Computed values

r2SCAN+U run on Mg3Mn5O4(BO3)4 (P1) finished: Pugh ratio (K/G) = 2.04, longitudinal sound velocity = 7.56 km/s, transverse elastic wave velocity vt = 4.12 km/s, mean acoustic wave velocity = 4.59 km/s, ΘD = 637 K, minimal lattice thermal conductivity (k_min) = 1.9 W/m·K
r2SCAN meta-GGA run on Y₃CuSe₂ (C2/m, #12) (remark: metallic, and in good metals electrons carry most of the heat) finished: Pugh ratio (K/G) = 2.02, longitudinal sound velocity = 4.62 km/s, transverse elastic wave velocity vt = 2.52 km/s, mean acoustic wave velocity = 2.81 km/s, ΘD = 291 K, minimal lattice thermal conductivity (k_min) = 0.65 W/m·K
r2SCAN meta-GGA run on La₂Co₂Sn (C2/c, #15) (remark: metallic, and in good metals electrons carry most of the heat) finished: Pugh ratio (K/G) = 1.95, longitudinal sound velocity = 3.65 km/s, transverse elastic wave velocity vt = 2.02 km/s, mean acoustic wave velocity = 2.25 km/s, ΘD = 235 K, minimal lattice thermal conductivity (k_min) = 0.53 W/m·K
r2SCAN+rVV10 run on Sr₂HfSe₄ (Pbam, #55) finished: Pugh ratio (K/G) = 1.86, longitudinal sound velocity = 3.92 km/s, transverse elastic wave velocity vt = 2.19 km/s, mean acoustic wave velocity = 2.44 km/s, ΘD = 240 K, minimal lattice thermal conductivity (k_min) = 0.50 W/m·K
r2SCAN meta-GGA run on Yb₂Pd₂Cd (P4/mbm, #127) (remark: metallic, and in good metals electrons carry most of the heat) finished: Pugh ratio (K/G) = 2.57, longitudinal sound velocity = 3.30 km/s, transverse elastic wave velocity vt = 1.67 km/s, mean acoustic wave velocity = 1.87 km/s, ΘD = 200 K, minimal lattice thermal conductivity (k_min) = 0.47 W/m·K
r2SCAN meta-GGA run on Li₂RhAl (F4̄3m, #216) (remark: metallic, and in good metals electrons carry most of the heat) finished: Pugh ratio (K/G) = 2.17, longitudinal sound velocity = 5.57 km/s, transverse elastic wave velocity vt = 2.98 km/s, mean acoustic wave velocity = 3.33 km/s, ΘD = 419 K, minimal lattice thermal conductivity (k_min) = 1.1 W/m·K
r2SCAN+rVV10 run on BaAg2SnSe2S2 (C2) finished: Pugh ratio (K/G) = 2.40, longitudinal sound velocity = 3.29 km/s, transverse elastic wave velocity vt = 1.70 km/s, mean acoustic wave velocity = 1.90 km/s, ΘD = 191 K, minimal lattice thermal conductivity (k_min) = 0.42 W/m·K
r2SCAN+rVV10 run on HgZnSe₂ (Pmn2₁, #31) finished: Pugh ratio (K/G) = 3.10, longitudinal sound velocity = 3.48 km/s, transverse elastic wave velocity vt = 1.65 km/s, mean acoustic wave velocity = 1.86 km/s, ΘD = 188 K, minimal lattice thermal conductivity (k_min) = 0.44 W/m·K
r2SCAN meta-GGA run on Zr₃CuZn₂ (P4/mmm, #123) (remark: metallic, and in good metals electrons carry most of the heat) finished: Pugh ratio (K/G) = 3.48, longitudinal sound velocity = 4.71 km/s, transverse elastic wave velocity vt = 2.15 km/s, mean acoustic wave velocity = 2.42 km/s, ΘD = 275 K, minimal lattice thermal conductivity (k_min) = 0.73 W/m·K
r2SCAN+rVV10 run on AgTiPS₅ (P1̄, #2) finished: Pugh ratio (K/G) = 2.07, longitudinal sound velocity = 3.32 km/s, transverse elastic wave velocity vt = 1.80 km/s, mean acoustic wave velocity = 2.01 km/s, ΘD = 212 K, minimal lattice thermal conductivity (k_min) = 0.48 W/m·K
r2SCAN meta-GGA run on Y₃Au₄Al₇ (C2/m, #12) (remark: metallic, and in good metals electrons carry most of the heat) finished: Pugh ratio (K/G) = 1.74, longitudinal sound velocity = 4.95 km/s, transverse elastic wave velocity vt = 2.82 km/s, mean acoustic wave velocity = 3.14 km/s, ΘD = 350 K, minimal lattice thermal conductivity (k_min) = 0.83 W/m·K
r2SCAN meta-GGA run on fcc actinium (remark: metallic, and in good metals electrons carry most of the heat) finished: Pugh ratio (K/G) = 2.05, longitudinal sound velocity = 2.12 km/s, transverse elastic wave velocity vt = 1.15 km/s, mean acoustic wave velocity = 1.29 km/s, ΘD = 107 K, minimal lattice thermal conductivity (k_min) = 0.19 W/m·K
r2SCAN meta-GGA run on Zr₂Ni₂Si₃ (Cmcm, #63) (remark: metallic, and in good metals electrons carry most of the heat) finished: Pugh ratio (K/G) = 1.70, longitudinal sound velocity = 7.03 km/s, transverse elastic wave velocity vt = 4.04 km/s, mean acoustic wave velocity = 4.48 km/s, ΘD = 545 K, minimal lattice thermal conductivity (k_min) = 1.4 W/m·K
r2SCAN+rVV10 run on LaTeS (P4/nmm, #129) (remark: metallic, and in good metals electrons carry most of the heat) finished: Pugh ratio (K/G) = 2.08, longitudinal sound velocity = 4.28 km/s, transverse elastic wave velocity vt = 2.32 km/s, mean acoustic wave velocity = 2.58 km/s, ΘD = 256 K, minimal lattice thermal conductivity (k_min) = 0.55 W/m·K
r2SCAN meta-GGA run on Ca3Ga3Si2 (Cmcm) (remark: metallic, and in good metals electrons carry most of the heat) finished: Pugh ratio (K/G) = 1.41, longitudinal sound velocity = 5.45 km/s, transverse elastic wave velocity vt = 3.29 km/s, mean acoustic wave velocity = 3.64 km/s, ΘD = 383 K, minimal lattice thermal conductivity (k_min) = 0.84 W/m·K
r2SCAN+rVV10 run on Mg₂GeBr₆ (P3̄1m, #162) finished: Pugh ratio (K/G) = 1.82, longitudinal sound velocity = 2.98 km/s, transverse elastic wave velocity vt = 1.68 km/s, mean acoustic wave velocity = 1.87 km/s, ΘD = 184 K, minimal lattice thermal conductivity (k_min) = 0.39 W/m·K